Simulation summary

orthorhombic CdHgAsI (Pna21, no. 33) / hybrid DFT (HSE06) / calculated bandgap 2.32 eV
monoclinic CaSr3B8O16 (P2, no. 3) / r2SCAN, of the electrons alone, at long wavelengths / double refraction 0.133 / refractive index 1.632